Relaxed structures from a DFT study of a Ge dangling bond (backed by two Si and one Ge) near the interface of SiO2 on relaxed Si0.5Ge0.5(001)

They can include metastable forms and reference structures, such as a clean host or a free molecule. Learned potentials proposed many of the starting structures, and made any amorphous part.

A reaction's end (Ge47H5O73Si89, net moment 1 μB), relaxed in r2SCAN:
214
Lattice="11.1006 0 0 0 11.1006 0 0.0499 0.6202 30.3851" pbc="T T T"
O 2.938 8.215 0.071
O 11.021 0.374 0.329
O 5.552 9.284 0.414
O 3.607 11.006 0.445
Ge 6.703 1.205 0.511
Si 9.67 4.578 0.744
Si 6.632 6.317 0.699
Si 1.018 1.5 0.821
Si 4.682 4.822 0.752
Ge 1.651 7.194 0.812
Si 9.96 10.307 0.794
Si 5.92 8.338 1.695
Si 2.78 0.352 1.827
Ge 5.686 2.968 1.901
Si 8.277 0.2 2.046
Ge 0.076 8.632 2.014
Ge 11.039 3.131 2.06
Si 2.963 5.708 2.109
Si 8.31 5.714 2.22
Ge 4.194 1.619 3.295
Ge 4.344 7.25 3.293
Si 7.041 9.763 3.311
Si 1.591 9.944 3.311
Ge 9.655 1.642 3.421
Si 1.499 4.364 3.403
Ge 9.749 7.206 3.407
Si 7.047 4.225 3.482
Ge 5.588 0.1 4.649
Ge 0.099 0.193 4.685
Ge 5.635 5.716 4.739
Si 2.91 8.573 4.718
Si 2.851 2.982 4.756
Ge 0.071 5.741 4.757
Si 8.404 8.559 4.81
Si 8.379 2.961 4.907
Ge 6.987 1.493 6.145
Ge 1.487 1.578 6.139
Si 4.198 4.367 6.129
Ge 1.516 7.157 6.106
Si 4.211 9.914 6.137
Si 9.79 9.932 6.126
Si 9.774 4.37 6.181
Ge 7.056 7.106 6.16
Si 2.839 0.154 7.525
Ge 0.085 2.994 7.538
Ge 5.601 2.973 7.511
Si 2.829 5.715 7.51
Ge 5.621 8.544 7.515
Ge 0.088 8.557 7.517
Si 8.398 11.239 7.524
Si 8.4 5.707 7.557
Ge 4.186 1.572 8.919
Ge 9.753 1.561 8.904
Si 7.029 4.325 8.912
Si 1.483 4.356 8.916
Ge 4.193 7.123 8.893
Ge 9.758 7.131 8.917
Si 1.49 9.899 8.93
Si 7.033 9.894 8.91
Si 2.834 2.993 10.297
Si 8.397 2.963 10.288
Ge 0.05 5.686 10.302
Ge 5.594 5.693 10.279
Si 2.838 8.514 10.303
Si 8.365 8.531 10.288
Ge 0.067 11.255 10.315
Ge 5.624 11.261 10.302
Ge 1.483 1.599 11.709
Ge 7.044 1.585 11.708
Si 4.183 4.346 11.684
Si 9.737 4.309 11.688
Ge 1.475 7.078 11.69
Ge 6.999 7.112 11.677
Si 4.207 9.883 11.669
Si 9.72 9.88 11.66
Si 8.344 5.663 13.03
Ge 11.098 8.477 13.011
Si 2.871 11.258 13.04
Ge 0.058 3.001 13.127
Ge 5.63 3.046 13.073
Si 2.802 5.643 13.104
Ge 5.565 8.504 13.089
Si 8.399 11.24 13.076
Si 1.417 9.879 14.288
Ge 4.277 1.578 14.43
Ge 9.732 6.983 14.42
Si 7.046 9.838 14.421
Ge 9.729 1.575 14.494
Si 6.968 4.447 14.52
Ge 4.102 7.087 14.484
Si 1.473 4.313 14.585
Si 2.644 8.51 15.747
Si 8.338 3.033 15.822
Si 8.387 8.432 15.763
Ge 0.095 11.202 15.792
Ge 5.722 11.232 15.813
Si 2.838 2.851 15.906
Ge 0.068 5.726 15.992
Ge 5.536 5.825 15.973
Si 10.194 9.366 16.929
Ge 3.765 10.247 16.879
Si 2.021 0.832 16.991
Si 0.852 7.742 17.115
Si 7.133 1.551 17.151
Si 4.23 4.249 17.249
Si 6.96 7.302 17.29
Ge 9.823 4.151 17.363
H 10.81 3.077 17.841
O 8.37 0.88 18.035
O 7.639 6.19 18.26
O 6.369 8.44 18.333
H 3.961 9.872 18.34
Si 5.497 2.622 18.422
O 3.281 5.079 18.358
O 9.733 9.743 18.469
O 1.838 0.726 18.653
O 1.048 7.667 18.773
O 4.339 1.544 18.873
Si 8.8 5.454 19.106
Si 8.892 10.939 19.152
O 0.873 5.195 19.52
Si 2.883 1.55 19.579
O 2.221 3.006 19.599
Si 2.357 4.586 19.599
O 9.83 6.602 19.635
O 6.187 3.133 19.798
Si 0.33 6.686 19.847
Si 6.527 9.088 19.812
O 7.559 10.327 19.846
O 9.89 0.563 20.215
O 8.102 4.785 20.42
O 5.079 9.613 20.351
Si 6.646 4.229 20.874
O 5.535 5.405 20.902
O 7.05 7.985 20.899
O 2.96 4.999 21.032
O 3.101 1.048 21.084
O 3.856 7.427 21.139
O 0.667 7.099 21.369
Si 4.162 5.902 21.579
Si 4.286 8.916 21.592
Si 10.371 11.283 21.714
O 9.958 9.74 21.949
O 2.984 9.743 22.046
O 0.847 11.406 22.081
O 6.713 3.483 22.292
Si 2.453 11.264 22.259
Si 6.811 7.981 22.506
O 9.505 1.081 22.721
O 5.392 8.741 22.791
Si 0.529 6.856 22.959
O 6.787 6.468 23.058
O 4.158 5.755 23.191
O 11.076 5.386 23.334
O 7.986 8.709 23.303
Si 9.544 9.065 23.354
O 9.471 3.447 23.62
O 10.555 7.856 23.602
O 2.981 0.651 23.706
O 1.953 7.077 23.679
Si 6.414 3.06 23.816
Si 9.088 1.938 24.006
O 4.991 2.327 23.967
O 7.495 1.942 24.268
Si 9.956 4.795 24.331
Si 3.183 6.296 24.369
Si 7.127 5.911 24.546
O 8.739 5.822 24.619
O 9.667 10.037 24.606
O 6.501 4.419 24.716
Si 3.926 1.422 24.774
O 2.667 5.034 25.221
O 3.959 7.328 25.331
O 9.81 1.385 25.353
O 2.994 2.445 25.6
O 6.547 6.966 25.639
O 10.53 4.35 25.765
Si 10.171 10.968 25.785
O 4.644 11.518 25.839
O 0.671 10.777 25.977
Si 3.024 3.893 26.296
Si 5.195 7.544 26.355
O 5.234 9.114 26.768
O 4.437 4.181 27.022
Si 4.486 10.517 27.12
O 9.463 10.505 27.175
Si 10.29 4.703 27.309
O 2.892 10.282 27.334
Si 1.427 10.925 27.404
O 1.95 3.908 27.478
O 0.136 5.974 27.6
O 8.787 5.211 27.66
O 4.983 6.665 27.696
O 1.381 1.376 27.791
O 10.677 3.387 28.193
Si 4.996 5.126 28.204
Si 1.11 2.855 28.343
O 6.472 4.54 28.515
O 9.985 8.159 28.453
Si 10.087 9.769 28.48
O 0.585 10.111 28.529
O 5.028 11.148 28.528
Si 11.086 7.013 28.817
H 1.314 7.62 28.9
Si 7.836 5.259 28.97
O 4.184 5.082 29.606
O 7.414 6.73 29.57
H 7.531 2.305 29.682
O 9.354 10.329 29.798
O 1.613 2.888 29.867
H 2.592 9.524 29.91
O 8.623 4.448 30.147
O 10.586 6.179 30.127
Si 5.119 11.31 30.165

A reaction's end (Ge47H5O73Si89, net moment 1 μB), relaxed in HSE06:
214
Lattice="11.1006 0 0 0 11.1006 0 0.0499 0.6202 30.3851" pbc="T T T"
O 10.456 5.546 0.142
O 10.945 0.368 0.362
O 5.373 9.173 0.413
Ge 6.65 1.17 0.544
Ge 1.736 7.385 0.519
O 3.551 10.951 0.472
Si 4.706 4.801 0.735
Si 0.965 1.473 0.796
Si 6.63 6.302 0.787
Si 9.928 10.277 0.842
Si 9.54 4.463 0.925
Si 5.863 8.312 1.75
Si 2.706 0.322 1.831
Ge 5.623 2.935 1.936
Si 2.849 5.751 1.894
Ge 0.088 8.567 1.96
Si 8.234 0.171 2.069
Ge 10.994 3.044 2.117
Si 8.211 5.648 2.355
Ge 4.231 7.19 3.245
Ge 4.112 1.598 3.304
Si 1.465 4.39 3.33
Si 6.979 9.759 3.325
Si 1.522 9.906 3.312
Ge 9.712 7.193 3.395
Ge 9.604 1.585 3.47
Si 6.937 4.167 3.564
Ge 0.036 0.132 4.71
Si 2.78 2.998 4.73
Ge 0.032 5.725 4.732
Ge 5.512 5.684 4.746
Si 2.855 8.546 4.705
Ge 5.522 11.191 4.656
Si 8.35 8.534 4.802
Si 8.329 2.926 4.939
Ge 1.427 1.567 6.113
Ge 1.463 7.136 6.102
Ge 6.98 7.081 6.131
Si 4.154 9.888 6.129
Si 9.723 9.896 6.146
Ge 6.931 1.463 6.165
Si 4.113 4.342 6.151
Si 9.734 4.357 6.168
Ge 0.037 2.978 7.528
Ge 5.546 2.959 7.513
Si 2.765 5.702 7.522
Si 8.345 5.692 7.531
Ge 0.038 8.531 7.52
Ge 5.572 8.53 7.506
Si 2.788 11.245 7.504
Si 8.345 11.214 7.539
Ge 4.134 1.554 8.913
Ge 9.707 1.552 8.9
Si 1.429 4.339 8.918
Si 6.986 4.315 8.9
Ge 4.146 7.112 8.888
Ge 9.7 7.112 8.908
Si 1.445 9.891 8.916
Si 6.983 9.872 8.912
Si 2.792 2.985 10.29
Si 8.357 2.963 10.281
Ge 5.559 5.689 10.269
Ge 11.099 5.674 10.295
Si 2.8 8.515 10.292
Si 8.322 8.519 10.285
Ge 0.032 11.251 10.306
Ge 5.581 11.251 10.295
Si 9.683 9.876 11.643
Ge 1.451 1.593 11.704
Ge 7.006 1.58 11.694
Si 4.149 4.34 11.668
Si 9.694 4.308 11.688
Ge 1.435 7.074 11.67
Ge 6.961 7.105 11.677
Si 4.171 9.878 11.664
Si 8.314 5.669 13.033
Ge 11.069 8.483 12.992
Si 2.848 11.26 13.034
Ge 0.03 3.005 13.116
Ge 5.6 3.048 13.058
Si 2.773 5.644 13.081
Ge 5.536 8.508 13.086
Si 8.37 11.24 13.056
Si 1.392 9.883 14.269
Ge 4.258 1.579 14.425
Ge 9.706 7.006 14.411
Si 7.029 9.846 14.412
Ge 9.702 1.575 14.472
Si 6.94 4.444 14.51
Ge 4.069 7.089 14.469
Si 1.453 4.322 14.565
Si 2.616 8.521 15.727
Si 8.32 3.032 15.803
Si 8.385 8.467 15.765
Ge 0.084 11.218 15.764
Ge 5.717 11.242 15.811
Si 2.823 2.865 15.887
Ge 0.05 5.745 15.959
Ge 5.515 5.835 15.955
Si 10.189 9.415 16.95
Ge 3.746 10.256 16.857
Si 2.011 0.849 16.966
Si 0.824 7.759 17.092
Si 7.133 1.565 17.159
Si 4.217 4.255 17.233
Ge 9.824 4.154 17.317
Si 6.955 7.316 17.255
H 10.812 3.082 17.798
O 8.35 0.938 18.096
O 7.649 6.202 18.204
O 3.269 5.063 18.349
O 6.375 8.455 18.297
H 3.933 9.872 18.319
Si 5.482 2.631 18.4
O 9.796 9.862 18.49
O 1.823 0.747 18.626
O 1.04 7.651 18.741
O 4.315 1.549 18.802
Si 8.799 5.453 19.049
Si 8.905 11.004 19.205
O 0.869 5.183 19.507
Si 2.884 1.547 19.551
O 2.224 3.001 19.622
Si 2.352 4.579 19.595
O 9.826 6.589 19.601
O 6.142 3.107 19.801
Si 0.323 6.675 19.813
Si 6.544 9.086 19.778
O 7.587 10.31 19.845
O 9.831 0.662 20.316
O 8.091 4.76 20.339
O 5.099 9.613 20.317
Si 6.657 4.207 20.843
O 7.047 7.956 20.84
O 5.54 5.372 20.904
O 3.16 1.026 21.039
O 2.957 5.01 21.017
O 3.882 7.421 21.09
O 0.66 7.11 21.326
Si 4.169 5.902 21.553
Si 4.311 8.906 21.551
Si 10.414 11.406 21.793
O 3.018 9.733 22.02
O 9.944 9.886 22.027
O 0.916 11.428 22.036
Si 2.512 11.263 22.228
O 6.822 3.473 22.26
Si 6.825 7.952 22.444
O 5.415 8.714 22.743
O 9.753 1.275 22.89
Si 0.51 6.865 22.91
O 6.827 6.448 23.012
O 4.166 5.781 23.164
O 7.997 8.685 23.221
O 10.98 5.424 23.266
Si 9.53 9.088 23.352
O 10.584 7.911 23.553
O 3.061 0.637 23.672
O 1.926 7.021 23.655
Si 6.499 3.053 23.778
O 5.112 2.253 23.899
Si 9.229 1.959 24.25
O 7.622 2.014 24.271
O 9.787 3.445 24.28
Si 3.187 6.303 24.342
Si 10.081 4.983 24.535
Si 7.126 5.909 24.51
Si 4.024 1.401 24.729
O 6.497 4.422 24.661
O 8.72 5.833 24.677
O 9.546 9.971 24.664
O 2.779 5.041 25.243
O 3.933 7.392 25.268
O 3.113 2.458 25.53
O 9.717 1.222 25.6
O 6.512 6.976 25.573
O 4.726 11.522 25.828
O 10.881 5.173 25.916
Si 10.099 10.788 25.896
O 0.605 10.629 26.009
Si 3.168 3.875 26.276
Si 5.176 7.574 26.278
O 5.221 9.119 26.757
O 4.608 4.136 26.963
Si 4.484 10.534 27.106
O 2.886 10.368 27.24
O 9.441 10.204 27.252
Si 1.402 10.931 27.388
O 2.146 3.86 27.497
Si 10.621 5.092 27.5
O 4.953 6.66 27.611
O 1.294 1.407 27.652
O 9.12 5.6 27.851
O 10.796 3.564 28.048
Si 5.18 5.114 28.103
O 6.732 4.718 28.247
O 0.597 6.076 28.21
Si 1.149 2.874 28.271
O 5.003 11.12 28.547
Si 10.158 9.697 28.61
O 0.615 10.181 28.586
H 3.999 7.59 28.782
O 10.224 8.108 28.794
Si 7.987 5.415 28.982
O 3.603 8.28 29.338
Si 0.198 7.061 29.44
O 4.444 5.012 29.536
H 7.415 2.304 29.685
O 7.42 6.793 29.665
O 1.558 2.82 29.824
H 4.334 8.701 29.813
O 9.33 10.329 29.836
O 8.585 4.456 30.157
Si 5.058 11.271 30.188

A reaction's end (Ge47H5O73Si89, net moment 1 μB), relaxed in HSE06:
214
Lattice="11.1006 0 0 0 11.1006 0 0.0499 0.6202 30.3851" pbc="T T T"
O 5.933 9.389 0.077
O 10.436 5.562 0.186
O 11.01 0.335 0.368
Ge 6.743 1.279 0.503
Ge 1.683 7.237 0.525
O 3.77 10.921 0.485
Si 1.03 1.448 0.788
Si 4.694 4.813 0.759
Si 6.548 6.373 0.797
Si 9.956 10.274 0.838
Si 9.506 4.471 0.952
Si 5.823 8.528 1.48
Si 2.833 0.299 1.776
Ge 5.672 2.966 1.937
H 4.378 8.65 1.864
Si 2.846 5.684 1.956
Ge 0.136 8.568 1.952
Si 8.236 0.158 2.055
Ge 10.988 3.004 2.106
Si 8.174 5.702 2.345
Ge 4.168 1.595 3.292
Si 6.95 9.72 3.275
Si 1.608 9.892 3.281
Si 1.441 4.338 3.351
Ge 9.753 7.183 3.375
Ge 9.626 1.532 3.467
Ge 4.174 6.971 3.482
Si 6.985 4.163 3.577
Ge 5.55 11.168 4.645
Si 2.804 2.963 4.726
Ge 0.034 5.702 4.741
Ge 0.081 11.193 4.69
Si 2.859 8.519 4.751
Si 8.36 8.527 4.755
Si 8.365 2.89 4.934
Ge 5.572 5.564 4.878
Ge 1.448 1.536 6.11
Ge 1.454 7.108 6.129
Ge 7.021 7.077 6.139
Si 4.18 9.876 6.136
Si 9.736 9.87 6.125
Ge 6.946 1.441 6.161
Si 4.107 4.262 6.216
Si 9.745 4.331 6.178
Ge 0.058 2.954 7.527
Si 2.773 5.678 7.539
Si 8.361 5.67 7.543
Ge 0.025 8.507 7.532
Ge 5.596 8.513 7.51
Si 2.802 11.22 7.512
Si 8.367 11.195 7.529
Ge 5.561 2.897 7.553
Ge 4.14 1.508 8.945
Ge 9.721 1.532 8.898
Si 1.438 4.313 8.93
Si 6.993 4.294 8.907
Ge 4.163 7.095 8.889
Ge 9.705 7.085 8.928
Si 1.447 9.867 8.915
Si 7.003 9.856 8.914
Si 8.369 2.943 10.281
Si 2.802 2.962 10.302
Ge 11.109 5.649 10.306
Ge 5.567 5.669 10.275
Si 2.807 8.495 10.291
Si 8.329 8.499 10.295
Ge 0.04 11.231 10.309
Ge 5.596 11.216 10.313
Si 9.69 9.859 11.648
Ge 1.452 1.574 11.711
Ge 7.014 1.564 11.697
Si 4.155 4.324 11.675
Si 9.699 4.288 11.695
Ge 1.443 7.057 11.673
Ge 6.963 7.09 11.684
Si 4.174 9.853 11.673
Si 8.318 5.654 13.035
Ge 11.074 8.464 12.995
Si 2.851 11.243 13.037
Ge 0.032 2.988 13.123
Ge 5.608 3.033 13.06
Si 2.778 5.629 13.085
Ge 5.537 8.488 13.097
Si 8.374 11.225 13.06
Si 1.393 9.866 14.271
Ge 4.258 1.569 14.423
Ge 9.706 6.993 14.416
Si 7.027 9.837 14.415
Ge 9.7 1.562 14.477
Si 6.942 4.435 14.511
Ge 4.067 7.075 14.477
Si 1.453 4.312 14.568
Si 2.615 8.508 15.734
Si 8.321 3.025 15.804
Si 8.381 8.457 15.767
Ge 0.081 11.203 15.762
Ge 5.712 11.235 15.81
Si 2.824 2.859 15.885
Ge 0.051 5.734 15.966
Ge 5.518 5.823 15.957
Ge 3.743 10.25 16.856
Si 2.007 0.843 16.953
Si 10.184 9.403 16.951
Si 0.822 7.751 17.099
Si 7.121 1.564 17.154
Si 4.214 4.253 17.235
Ge 9.823 4.145 17.324
Si 6.949 7.309 17.259
H 10.809 3.072 17.806
O 8.341 0.923 18.074
O 7.65 6.196 18.202
O 3.27 5.074 18.346
O 6.357 8.437 18.306
H 3.926 9.873 18.32
Si 5.476 2.631 18.405
O 9.779 9.848 18.489
O 1.811 0.751 18.611
O 1.033 7.652 18.749
O 4.311 1.542 18.794
Si 8.796 5.448 19.052
Si 8.883 10.993 19.191
Si 2.875 1.55 19.532
O 0.868 5.184 19.506
O 2.227 3.007 19.601
Si 2.354 4.586 19.591
O 9.822 6.584 19.606
O 6.122 3.114 19.811
Si 0.319 6.672 19.82
Si 6.519 9.082 19.783
O 7.561 10.309 19.83
O 9.801 0.662 20.297
O 8.079 4.762 20.338
O 5.074 9.614 20.314
Si 6.647 4.213 20.852
O 5.532 5.379 20.928
O 7.025 7.969 20.861
O 3.136 1.025 21.018
O 2.956 5.009 21.017
O 3.863 7.428 21.096
O 0.654 7.101 21.335
Si 4.155 5.911 21.568
Si 4.283 8.918 21.553
Si 10.375 11.401 21.773
O 2.989 9.747 22.019
O 9.912 9.879 22.006
O 0.876 11.433 22.007
Si 2.471 11.275 22.204
O 6.833 3.482 22.266
Si 6.794 7.976 22.466
O 5.382 8.74 22.751
O 9.699 1.26 22.87
Si 0.493 6.872 22.921
O 6.792 6.475 23.039
O 4.136 5.807 23.178
O 7.962 8.72 23.242
O 10.977 5.429 23.291
Si 9.505 9.095 23.342
O 10.541 7.905 23.538
O 2.992 0.693 23.64
O 1.903 7.061 23.671
Si 6.479 3.063 23.778
O 5.075 2.286 23.857
Si 9.188 1.957 24.227
O 9.714 3.455 24.209
O 7.579 2 24.285
Si 3.165 6.341 24.36
Si 10.037 4.975 24.525
Si 7.093 5.925 24.533
O 9.568 9.987 24.648
Si 3.978 1.442 24.682
O 6.477 4.428 24.668
O 8.692 5.849 24.679
O 2.733 5.076 25.247
O 3.913 7.419 25.294
O 3.101 2.496 25.522
O 9.728 1.242 25.574
O 6.48 6.98 25.604
O 4.663 11.516 25.738
O 10.812 5.095 25.927
Si 10.121 10.81 25.874
O 0.632 10.647 25.987
Si 3.127 3.911 26.279
Si 5.149 7.595 26.324
O 5.225 9.158 26.752
O 4.541 4.194 26.999
Si 4.498 10.581 27.055
O 9.476 10.225 27.236
O 2.905 10.347 27.301
Si 1.413 10.924 27.377
O 2.066 3.86 27.465
Si 10.541 5.034 27.508
O 1.279 1.388 27.672
O 4.918 6.714 27.658
O 9.054 5.579 27.859
O 10.736 3.515 28.077
Si 5.107 5.179 28.143
O 0.525 6.018 28.209
Si 1.114 2.864 28.272
O 6.654 4.742 28.305
O 5.025 11.303 28.416
Si 10.17 9.684 28.591
O 0.647 10.12 28.558
O 10.199 8.092 28.771
Si 7.922 5.441 29.007
Si 0.14 7.018 29.419
H 2.729 9.251 29.384
O 4.373 5.033 29.577
H 7.626 2.42 29.729
O 7.378 6.824 29.692
O 1.567 2.826 29.812
O 9.375 10.333 29.823
Si 5.232 11.386 30.047
O 8.56 4.494 30.17
O 3.057 8.805 30.169
